Computed values

Ba2CuWO6 in I4/mmm by r²SCAN+rVV10 → magnetic moment per atom 0.0 Bohr magnetons per atom
Fe1 K1 O5 Sb2 in C2 by r²SCAN+U → magnetic moment per atom 0.0 Bohr magnetons per atom
Be1 Cu2 S2 in Ibam by HSE06 → magnetic moment per atom 0.0 Bohr magnetons per atom
Ca1 In1 Pt1 in Pnma by r²SCAN → magnetic moment per atom 0.0 Bohr magnetons per atom
ordered La2SnBr0.5Cl1.5 in P3m1 by r²SCAN+rVV10 → magnetic moment per atom 0.0 Bohr magnetons per atom
F4 Fe1 Sr1 in I4/mcm by PBE → magnetic moment per atom 0.0 Bohr magnetons per atom
LiAlTe2 in I-42d by r²SCAN+rVV10 → magnetic moment per atom 0.0 Bohr magnetons per atom
TlAgSe in Pnma by HSEsol → magnetic moment per atom 0.0 Bohr magnetons per atom
Cl1 In1 in R3m by r²SCAN+rVV10 → magnetic moment per atom 0.0 Bohr magnetons per atom
K1 Mo3 S3 in P63/m by r²SCAN+rVV10 → magnetic moment per atom 0.0 Bohr magnetons per atom
F1 Na1 Ni1 O4 S1 in C2/c by r²SCAN+U → magnetic moment per atom 0.0 Bohr magnetons per atom
Ge1 Rh1 Se1 in P21/c by r²SCAN → magnetic moment per atom 0.0 Bohr magnetons per atom
NaGaSn5 in C2 by r²SCAN → magnetic moment per atom 0.0 Bohr magnetons per atom
Ag1 Li1 Mn1 S2 in Fdd2 by r²SCAN → magnetic moment per atom 0.0 Bohr magnetons per atom
As1 Rh5 Ti1 in P4/mmm by r²SCAN → magnetic moment per atom 0.0 Bohr magnetons per atom
O7 P1 S1 Yb1 in P1 by r²SCAN (remark: the magnetic order is undecided) → magnetic moment per atom 0.1 Bohr magnetons per atom
ilmenite CoMnO3 by r²SCAN+rVV10 → magnetic moment per atom 0.0 Bohr magnetons per atom [lab value: saturation moment per atom 0.144 μB (ilmenite, extrapolated to 0 K and infinite field)]
GdAgAl3 in I4mm by r²SCAN → magnetic moment per atom 0.0 Bohr magnetons per atom
B6 Ni3 Y2 in Cmmm by PBE → magnetic moment per atom 0.0 Bohr magnetons per atom
Mn2CoNiGe2 in P-6m2 by r²SCAN → magnetic moment per atom 0.0 Bohr magnetons per atom
Cs2 Hf1 Hg1 O4 in P4/mmm by r²SCAN → magnetic moment per atom 0.0 Bohr magnetons per atom
C4 Cl7 N3 in P3 by r²SCAN+D4 → magnetic moment per atom 0.0 Bohr magnetons per atom
monoclinic As2Se3 in P21/c by r²SCAN → magnetic moment per atom 0.0 Bohr magnetons per atom
LiBO2 in Cmc21 by r²SCANh → magnetic moment per atom 0.0 Bohr magnetons per atom